According to RPBE//r²SCAN+rVV10, the reaction Hf* + 4 F* + 4 SiH4(g) → Hf vacancy + HfH4(g) + 4 SiH3F(g) at a top Hf atom (originally bonded to 6 F) on (100) HfF₄ (lateral cell area of 1.52 nm²) (remark: r2SCAN+rVV10 missed its lab check on which materials etch) has an overall reaction energy per removed atom of 5.85 eV.

According to ωB97M-V//r²SCAN+rVV10, the etch reaction LaF3(s) + 3 H2(g) → LaH3(g) + 3 HF(g) of LaF₃ bulk phase (P-3c1) (remark: only r2SCAN+rVV10 has a lab check's verdict) has an overall reaction energy per removed atom of 12.09 eV.

According to RPBE//r²SCAN+rVV10, the reaction Al* + 3 F* + pyridine(g) → Al vacancy + AlF3(py)(g) (py = pyridine) at a top Al atom (originally bonded to 3 O and 3 F) on fluorinated α-Al₂O₃ (0001) surface with an F coverage of 15.3 nm⁻² (lateral cell area of 1.37 nm²) (remark: not checked against measurements) has an overall reaction energy per removed atom of 0.91 eV.

According to HSE06-D3(BJ)//r²SCAN+rVV10, the reaction Al* + 3 F* + HI(g) → Al vacancy + AlF2I(g) + HF(g) at a top Al atom (originally bonded to 5 F) on fivefold-coordinated site on the α-AlF₃ (011̄2) surface (lateral cell area of 1.92 nm²) (remark: r2SCAN+rVV10 missed its lab check on which materials etch) has an overall reaction energy per removed atom of 5.45 eV.

According to ωB97M-V//r²SCAN+rVV10, the etch reaction HfF4(s) + Htfac(g) → HfF3(tfac)(g) + HF(g) (tfac = trifluoroacetylacetonate) of HfF₄ bulk phase (C2/c) (remark: only r2SCAN+rVV10 has a lab check's verdict) has an overall reaction energy per removed atom of 2.50 eV.

According to ωB97M-V//r²SCAN+rVV10, the etch reaction ZrF4(s) + CH3OH(g) → ZrF3(OCH3)(g) + HF(g) of ZrF₄ bulk phase (C2/c) (remark: only r2SCAN+rVV10 has a lab check's verdict) has an overall reaction energy per removed atom of 2.97 eV.

At the r²SCAN+rVV10 level, the etch reaction NiCl2(s) + NMe3(g) → NiCl2(NMe3)(g) of NiCl₂ bulk phase (R-3m) shows an overall reaction energy per removed atom of 1.13 eV.